Relaxed structures from a DFT study of Mo at the Σ3 (111)[1-10] symmetric tilt grain boundary in fcc Ir

They can include metastable forms and reference structures, such as a clean host or a free molecule. Learned potentials proposed many of the starting structures, and made any amorphous part.

A periodic cell (Ir143Mo), relaxed in r2SCAN with the first 12 atoms held:
144
Lattice="8.1564 -4.7091 0 8.1564 4.7091 0 0 0 26.646" pbc="T T T"
Ir 6.118 -3.532 0
Ir 8.836 -3.532 0
Ir 2.04 -1.177 0
Ir 4.758 -1.177 0
Ir 7.477 -1.177 0
Ir 10.196 -1.177 0
Ir 12.914 -1.177 0
Ir 3.399 1.177 0
Ir 6.117 1.177 0
Ir 8.836 1.177 0
Ir 11.555 1.177 0
Ir 7.477 3.532 0
Ir 3.399 -1.963 2.228
Ir 6.118 -1.962 2.228
Ir 8.838 -1.963 2.23
Ir 11.556 -1.963 2.229
Ir 2.04 0.393 2.229
Ir 4.761 0.391 2.232
Ir 7.477 0.392 2.228
Ir 10.197 0.394 2.231
Ir 12.916 0.392 2.228
Ir 15.632 0.391 2.231
Ir 6.119 2.747 2.228
Ir 8.837 2.746 2.228
Ir 4.758 -2.747 4.438
Ir 7.478 -2.747 4.436
Ir 10.196 -2.747 4.442
Ir 0.68 -0.392 4.435
Ir 3.398 -0.392 4.436
Ir 6.117 -0.393 4.437
Ir 8.837 -0.393 4.436
Ir 11.555 -0.393 4.435
Ir 14.274 -0.392 4.437
Ir 4.758 1.962 4.436
Ir 7.477 1.962 4.438
Ir 10.196 1.962 4.437
Ir 7.468 -1.172 6.643
Ir 12.926 -1.172 6.642
Ir 10.197 3.519 6.642
Ir 6.122 -3.531 6.663
Ir 8.84 -3.532 6.666
Ir 4.756 -1.176 6.663
Ir 10.197 -1.181 6.666
Ir 3.398 1.178 6.665
Ir 6.115 1.179 6.663
Ir 8.837 1.173 6.663
Ir 11.556 1.173 6.663
Ir 7.481 3.533 6.663
Ir 6.119 -1.961 8.887
Ir 8.846 -1.968 8.897
Ir 11.549 -1.968 8.896
Ir 2.041 0.401 8.896
Ir 4.761 0.39 8.886
Ir 7.477 0.39 8.887
Ir 10.198 0.394 8.886
Ir 12.917 0.39 8.887
Ir 15.633 0.39 8.886
Ir 6.118 2.748 8.886
Ir 8.839 2.746 8.887
Ir 11.555 2.746 8.886
Ir 4.76 -2.748 11.095
Ir 7.5 -2.748 11.094
Mo 10.198 -2.748 11.123
Ir 0.693 -0.374 11.095
Ir 3.388 -0.375 11.095
Ir 6.119 -0.394 11.093
Ir 8.849 -0.412 11.094
Ir 11.545 -0.413 11.095
Ir 14.274 -0.394 11.093
Ir 4.737 1.962 11.095
Ir 7.478 1.961 11.095
Ir 10.197 1.962 11.093
Ir 8.827 -3.54 13.314
Ir 4.761 -1.18 13.321
Ir 7.477 -1.178 13.325
Ir 10.198 -1.166 13.314
Ir 12.919 -1.177 13.326
Ir 3.412 1.17 13.314
Ir 6.122 1.176 13.321
Ir 8.838 1.177 13.321
Ir 11.558 1.177 13.32
Ir 14.274 1.176 13.321
Ir 7.479 3.529 13.32
Ir 10.198 3.527 13.326
Ir 10.198 -2.748 15.547
Ir 4.76 -2.748 15.553
Ir 7.479 -2.744 15.554
Ir 0.685 -0.396 15.555
Ir 3.396 -0.396 15.554
Ir 6.117 -0.392 15.555
Ir 8.834 -0.396 15.554
Ir 11.561 -0.395 15.555
Ir 14.279 -0.392 15.555
Ir 4.76 1.966 15.554
Ir 7.479 1.961 15.554
Ir 10.198 1.958 15.555
Ir 7.478 -4.316 17.762
Ir 6.117 -1.961 17.764
Ir 8.837 -1.963 17.76
Ir 11.555 -1.963 17.76
Ir 2.04 0.392 17.759
Ir 4.757 0.393 17.762
Ir 7.476 0.393 17.764
Ir 10.196 0.391 17.762
Ir 12.916 0.392 17.764
Ir 6.119 2.748 17.764
Ir 8.837 2.745 17.764
Ir 11.555 2.745 17.764
Ir 6.119 -3.533 19.985
Ir 8.838 -3.532 19.985
Ir 2.04 -1.178 19.986
Ir 4.759 -1.178 19.985
Ir 7.478 -1.178 19.985
Ir 10.197 -1.178 19.985
Ir 12.915 -1.178 19.986
Ir 3.4 1.177 19.985
Ir 6.119 1.177 19.985
Ir 8.838 1.177 19.985
Ir 11.556 1.177 19.985
Ir 7.478 3.531 19.985
Ir 4.759 -2.748 22.208
Ir 7.478 -2.747 22.208
Ir 10.197 -2.748 22.208
Ir 0.681 -0.393 22.208
Ir 3.399 -0.393 22.208
Ir 6.118 -0.393 22.208
Ir 8.837 -0.393 22.208
Ir 11.556 -0.393 22.208
Ir 14.275 -0.393 22.208
Ir 4.759 1.962 22.208
Ir 7.478 1.962 22.208
Ir 10.197 1.962 22.208
Ir 7.477 -4.317 24.417
Ir 3.398 -1.962 24.417
Ir 6.118 -1.962 24.416
Ir 8.836 -1.962 24.417
Ir 11.555 -1.962 24.417
Ir 2.039 0.392 24.417
Ir 4.758 0.393 24.417
Ir 7.477 0.392 24.416
Ir 10.196 0.392 24.417
Ir 12.914 0.393 24.416
Ir 6.117 2.747 24.417
Ir 8.836 2.747 24.416

A periodic cell (Ir143Mo), relaxed in r2SCAN with the first 12 atoms held:
144
Lattice="8.1564 -4.7091 0 8.1564 4.7091 0 0 0 26.646" pbc="T T T"
Ir 6.118 -3.532 0
Ir 8.836 -3.532 0
Ir 2.04 -1.177 0
Ir 4.758 -1.177 0
Ir 7.477 -1.177 0
Ir 10.196 -1.177 0
Ir 12.914 -1.177 0
Ir 3.399 1.177 0
Ir 6.117 1.177 0
Ir 8.836 1.177 0
Ir 11.555 1.177 0
Ir 7.477 3.532 0
Ir 7.478 -4.317 2.229
Ir 3.399 -1.962 2.229
Ir 6.119 -1.963 2.229
Ir 8.837 -1.963 2.229
Ir 11.555 -1.963 2.229
Ir 2.04 0.392 2.229
Ir 4.758 0.392 2.229
Ir 7.478 0.392 2.229
Ir 10.196 0.392 2.229
Ir 12.915 0.392 2.229
Ir 6.118 2.747 2.229
Ir 8.837 2.747 2.229
Ir 4.758 -2.747 4.436
Ir 7.477 -2.747 4.438
Ir 10.195 -2.747 4.438
Ir 0.68 -0.392 4.438
Ir 3.402 -0.394 4.441
Ir 6.117 -0.393 4.436
Ir 8.836 -0.39 4.44
Ir 11.556 -0.392 4.436
Ir 14.272 -0.394 4.44
Ir 4.758 1.962 4.436
Ir 7.477 1.962 4.436
Ir 10.196 1.962 4.436
Ir 6.12 -3.533 6.66
Ir 8.837 -3.532 6.666
Ir 2.038 -1.176 6.66
Ir 4.756 -1.176 6.659
Ir 7.479 -1.179 6.66
Ir 10.195 -1.179 6.66
Ir 12.917 -1.177 6.659
Ir 3.397 1.177 6.66
Ir 6.118 1.177 6.661
Ir 8.837 1.174 6.659
Ir 11.556 1.177 6.661
Ir 7.478 3.533 6.66
Ir 7.48 -4.317 8.892
Ir 3.396 -1.962 8.886
Ir 6.107 -1.956 8.862
Ir 8.838 -1.965 8.892
Ir 11.569 -1.956 8.862
Ir 2.039 0.392 8.891
Ir 4.756 0.394 8.886
Ir 7.477 0.388 8.886
Ir 10.198 0.388 8.886
Ir 12.918 0.394 8.886
Ir 6.122 2.747 8.886
Ir 8.838 2.732 8.862
Ir 7.49 -2.755 11.121
Ir 10.184 -2.754 11.12
Ir 4.761 -2.746 11.092
Ir 0.68 -0.38 11.121
Ir 3.401 -0.394 11.094
Ir 6.118 -0.396 11.092
Ir 8.837 -0.391 11.094
Ir 11.555 -0.397 11.093
Ir 14.272 -0.394 11.094
Ir 4.755 1.963 11.093
Ir 7.48 1.964 11.093
Ir 10.193 1.964 11.092
Ir 6.123 -3.534 13.322
Mo 8.838 -3.533 13.322
Ir 2.039 -1.175 13.323
Ir 4.76 -1.179 13.322
Ir 7.481 -1.182 13.322
Ir 10.195 -1.182 13.322
Ir 12.915 -1.179 13.322
Ir 3.396 1.176 13.323
Ir 6.119 1.176 13.322
Ir 8.838 1.177 13.322
Ir 11.557 1.176 13.322
Ir 7.48 3.534 13.322
Ir 7.491 -2.755 15.525
Ir 10.185 -2.754 15.524
Ir 0.68 -0.38 15.524
Ir 4.762 -2.747 15.552
Ir 3.402 -0.395 15.551
Ir 6.119 -0.397 15.553
Ir 8.837 -0.391 15.551
Ir 11.556 -0.397 15.552
Ir 14.273 -0.395 15.551
Ir 4.756 1.962 15.552
Ir 7.481 1.963 15.552
Ir 10.194 1.963 15.552
Ir 7.479 -4.316 17.754
Ir 6.106 -1.956 17.784
Ir 8.837 -1.965 17.754
Ir 11.568 -1.956 17.784
Ir 2.038 0.393 17.754
Ir 4.756 0.394 17.759
Ir 7.476 0.388 17.758
Ir 10.197 0.388 17.759
Ir 12.917 0.395 17.759
Ir 6.121 2.748 17.759
Ir 8.837 2.732 17.784
Ir 11.552 2.747 17.759
Ir 6.12 -3.533 19.985
Ir 8.837 -3.532 19.979
Ir 2.038 -1.176 19.985
Ir 4.756 -1.176 19.986
Ir 7.479 -1.18 19.985
Ir 10.195 -1.179 19.986
Ir 12.917 -1.177 19.986
Ir 3.397 1.177 19.985
Ir 6.118 1.177 19.985
Ir 8.837 1.174 19.986
Ir 11.556 1.177 19.985
Ir 7.478 3.533 19.986
Ir 4.759 -2.747 22.209
Ir 7.478 -2.748 22.207
Ir 10.196 -2.748 22.207
Ir 0.68 -0.393 22.207
Ir 3.402 -0.394 22.205
Ir 6.118 -0.393 22.209
Ir 8.837 -0.39 22.205
Ir 11.556 -0.393 22.209
Ir 14.272 -0.395 22.205
Ir 4.759 1.962 22.209
Ir 7.478 1.961 22.209
Ir 10.196 1.961 22.209
Ir 7.477 -4.316 24.417
Ir 3.398 -1.962 24.417
Ir 6.118 -1.962 24.417
Ir 8.836 -1.963 24.417
Ir 11.555 -1.962 24.417
Ir 2.039 0.393 24.416
Ir 4.757 0.393 24.416
Ir 7.476 0.392 24.416
Ir 10.195 0.392 24.417
Ir 12.914 0.393 24.416
Ir 6.117 2.747 24.417
Ir 8.836 2.747 24.417

A slab (Ir143Mo), relaxed in r2SCAN with the first 12 atoms held:
144
Lattice="8.1564 -4.7091 0 8.1564 4.7091 0 0 0 37.32" pbc="T T F"
Ir 6.118 -3.532 19.77
Ir 8.836 -3.532 19.77
Ir 2.04 -1.178 19.77
Ir 4.759 -1.178 19.77
Ir 7.477 -1.178 19.77
Ir 10.196 -1.178 19.77
Ir 12.915 -1.178 19.77
Ir 3.399 1.177 19.77
Ir 6.118 1.177 19.77
Ir 8.837 1.177 19.77
Ir 11.556 1.177 19.77
Ir 7.477 3.531 19.77
Ir 6.13 -3.536 6.51
Ir 8.833 -3.517 6.51
Ir 4.758 -1.178 6.496
Ir 7.465 -1.188 6.51
Ir 10.196 -1.177 6.496
Ir 12.924 -1.186 6.51
Ir 3.402 1.192 6.51
Ir 6.103 1.172 6.51
Ir 8.85 1.187 6.485
Ir 11.54 1.186 6.486
Ir 7.478 3.531 6.496
Ir 10.194 3.515 6.485
Mo 10.195 1.963 8.601
Ir 7.477 -2.746 8.68
Ir 10.194 -2.747 8.676
Ir 3.386 -0.415 8.669
Ir 6.117 -0.391 8.676
Ir 8.849 -0.37 8.67
Ir 11.541 -0.371 8.671
Ir 14.273 -0.392 8.673
Ir 4.757 1.961 8.68
Ir 7.5 1.962 8.67
Ir 12.889 1.964 8.671
Ir 8.848 4.296 8.67
Ir 6.116 -1.962 10.874
Ir 8.838 -1.961 10.874
Ir 11.554 -1.961 10.874
Ir 2.039 0.389 10.876
Ir 4.758 0.391 10.874
Ir 7.479 0.394 10.876
Ir 10.196 0.403 10.871
Ir 12.913 0.393 10.876
Ir 15.633 0.391 10.874
Ir 6.118 2.748 10.874
Ir 8.846 2.741 10.87
Ir 11.546 2.742 10.872
Ir 6.117 -3.532 13.104
Ir 8.838 -3.534 13.105
Ir 4.768 -1.173 13.124
Ir 7.479 -1.177 13.105
Ir 10.197 -1.189 13.124
Ir 12.914 -1.177 13.104
Ir 3.399 1.175 13.105
Ir 6.12 1.177 13.105
Ir 8.839 1.178 13.103
Ir 11.554 1.178 13.103
Ir 7.468 3.537 13.124
Ir 10.196 3.529 13.103
Ir 4.757 -2.747 15.335
Ir 7.476 -2.747 15.331
Ir 10.195 -2.746 15.329
Ir 0.68 -0.393 15.334
Ir 3.397 -0.393 15.334
Ir 6.116 -0.393 15.329
Ir 8.835 -0.391 15.334
Ir 11.554 -0.392 15.335
Ir 14.274 -0.393 15.329
Ir 4.758 1.962 15.331
Ir 7.477 1.962 15.334
Ir 10.195 1.962 15.327
Ir 7.475 -4.316 17.543
Ir 3.398 -1.962 17.542
Ir 6.118 -1.962 17.543
Ir 8.836 -1.963 17.542
Ir 11.555 -1.964 17.543
Ir 2.039 0.395 17.54
Ir 4.759 0.393 17.543
Ir 7.475 0.391 17.539
Ir 10.195 0.393 17.542
Ir 12.916 0.391 17.539
Ir 6.116 2.748 17.542
Ir 8.836 2.747 17.542
Ir 7.475 -4.316 22.002
Ir 3.397 -1.961 22.003
Ir 6.115 -1.961 22.002
Ir 8.834 -1.961 22.002
Ir 11.553 -1.961 22.002
Ir 2.037 0.393 22.001
Ir 4.755 0.394 22.002
Ir 7.475 0.394 22.002
Ir 10.194 0.393 22.002
Ir 12.912 0.394 22.002
Ir 6.115 2.748 22.002
Ir 8.834 2.748 22.002
Ir 4.756 -2.746 24.211
Ir 7.475 -2.746 24.212
Ir 10.194 -2.746 24.211
Ir 0.678 -0.392 24.211
Ir 3.397 -0.392 24.212
Ir 6.116 -0.391 24.211
Ir 8.835 -0.392 24.212
Ir 11.553 -0.391 24.211
Ir 14.272 -0.391 24.212
Ir 4.756 1.963 24.212
Ir 7.475 1.963 24.212
Ir 10.194 1.963 24.212
Ir 6.117 -3.532 26.443
Ir 8.836 -3.532 26.443
Ir 2.039 -1.177 26.443
Ir 4.758 -1.177 26.443
Ir 7.477 -1.177 26.443
Ir 10.195 -1.177 26.443
Ir 12.914 -1.177 26.443
Ir 3.398 1.177 26.443
Ir 6.117 1.177 26.443
Ir 8.836 1.177 26.443
Ir 11.555 1.177 26.443
Ir 7.476 3.532 26.443
Ir 7.475 -4.316 28.65
Ir 6.116 -1.961 28.65
Ir 8.835 -1.961 28.65
Ir 11.553 -1.961 28.65
Ir 2.038 0.393 28.65
Ir 4.756 0.393 28.65
Ir 7.475 0.393 28.65
Ir 12.913 0.393 28.65
Ir 6.116 2.748 28.65
Ir 8.835 2.748 28.65
Ir 3.397 -1.961 28.65
Ir 10.194 0.393 28.65
Ir 4.757 -2.746 30.821
Ir 7.476 -2.746 30.821
Ir 10.195 -2.746 30.821
Ir 0.679 -0.392 30.821
Ir 3.397 -0.392 30.821
Ir 6.116 -0.392 30.821
Ir 8.835 -0.392 30.821
Ir 11.554 -0.392 30.821
Ir 14.273 -0.392 30.821
Ir 4.757 1.963 30.821
Ir 7.476 1.963 30.821
Ir 10.194 1.963 30.821
